First-principles data

MS2 predicts that Hf6Ga2Si [P4/mmm] has a calculated band gap of 0.00 eV.